DFT results

## substitutional Pt on the Si sublattice with added H, near the interface of HfO2/SiO2 on Si0.75Ge0.25(001) with the in-plane lattice constant of Si, Si0.75Ge0.25 side, 3.1 Å from interface 1, i.e. the upper (001) face of Si0.75Ge0.25 meeting SiO2
hybrid DFT (HSE06) results
remark: one site in one model; this method missed its lab check
isotropic Pt-195 hyperfine coupling of the atom with the most spin (charge state -2): -184.0 MHz